With r²SCAN on HSE06 geometries, we obtain for Cl on O's site next to Nb on Zr's site in monoclinic ZrO2 (P21/c) (charge +1, spin 1/2, on the O site with 3 Zr at a mean 2.09 Å, about C1 symmetry, nucleus: Zr with 7 O at 2.05 to 2.26 Å, 3.48 Å from the atom with the most spin) (remark: hardly checked against measurements for such a metal; the isotropic part is numerically unsure by about 3 MHz; the isotropic part lacks core polarization; in a test radical the isotropic part was over 25% off the all-electron value) a ⁹¹Zr Fermi contact term A_iso of -6.61 MHz.
With r²SCAN on HSE06 geometries, we obtain for Sr on Hf's site in HfZrO4 (Pc) (polar orthorhombic phase, Hf and Zr in alternate (001) planes, charge -1, spin 1/2, about C1 symmetry, nucleus: Zr with 7 O at 2.01 to 2.35 Å, 2.1 Å from the atom with the most spin) (remark: this charge is never the stable one; the isotropic part is numerically unsure by about 3 MHz; the isotropic part lacks core polarization; in a test radical the isotropic part was over 25% off the all-electron value) a ⁹¹Zr Fermi contact term A_iso of 12.1 MHz.
With DD-PBE0 on HSE06 geometries, we obtain for P on Si's site in ZrSiO4 (I41/amd) (charge -2, spin 1/2, about C1 symmetry, nucleus: Zr with 8 O at 2.10 to 2.34 Å, 3.1 Å from the atom with the most spin) (remark: this charge is never the stable one; the isotropic part is numerically unsure by about 3 MHz; the isotropic part lacks core polarization) a ⁹¹Zr Fermi contact term A_iso of 7.02 MHz.
With r²SCAN on HSE06 geometries, we obtain for Zr on Y's site next to Zr on Y's site in cubic Y2O3 (Ia-3) (charge -1, spin 1/2, on the Y site with 6 O at a mean 2.28 Å and the Y site with 6 O at a mean 2.28 Å, about C1 symmetry, nucleus: Zr with 6 O at 2.10 to 2.81 Å, part of the defect, 3.49 Å from the atom with the most spin) (remark: hardly checked against measurements for such a metal; much of the isotropic part may be the PAW potential's error; the isotropic part is numerically unsure by about 3 MHz; the orbital term is left out, and may be large; the isotropic part lacks core polarization; in a test radical the isotropic part was over 25% off the all-electron value) a ⁹¹Zr Fermi contact term A_iso of -1.27 MHz.
Calculations on the S-Zr pair (S_N–Zr_Al) in wurtzite aluminium nitride (charge -1, spin 1/2, about C1 symmetry, nucleus: Zr with 4 N at 2.13 to 2.50 Å and 1 S at 2.42 Å, part of the defect and with the most spin) with DD-PBE0 on HSE06 geometries (remark: hardly checked against measurements for such a metal; the ground state is unsure; much of the isotropic part may be the PAW potential's error; the isotropic part is numerically unsure by about 3 MHz; the orbital term is left out, and may be large; the isotropic part lacks core polarization) yield a ⁹¹Zr Fermi contact term A_iso of 73.1 MHz.